Computed values

monoclinic Na6ZnSn2 (C2/m, No. 12) | r²SCAN+D3(BJ) (remark: doubtful: the gap is so narrow that the bands may be crossed or inverted) | calculated minimum direct energy gap 0.520 eV
monoclinic BiAsN2F2 (C2/c, No. 15) | HSE06@PBE | calculated minimum direct energy gap 3.195 eV
trigonal AlBN2 (P3m1, No. 156), (11-20) surface plane, thickness t = 5.7 Å | HSE06@PBE | calculated minimum direct energy gap 3.526 eV
tetragonal ordered Mg0.2Cd0.8Se (I-4m2, No. 119), (100) surface plane, thickness t = 4.3 Å | PBE+D3(BJ) | calculated minimum direct energy gap 2.308 eV
orthorhombic perovskite SrZrO3 (Pnma, No. 62) | DFT-PBEsol | calculated minimum direct energy gap 3.681 eV
monoclinic NbS2Cl2 (C2/m, No. 12), two-dimensional crystal, 2 layers thick | rev-vdW-DF2 | calculated minimum direct energy gap 1.465 eV
wurtzite SiC, (10-10) surface plane, H-capped slab of thickness 16.0 Å | DFT-HSE06 | calculated minimum direct energy gap 3.914 eV [experiment: bulk SiC (cubic, F-43m): smallest direct gap 6.0 eV (300 K)]
CdHgSTe (R3m), (11-20) surface, 8.7 Å film | DFT-HSE06 | calculated minimum direct energy gap 1.700 eV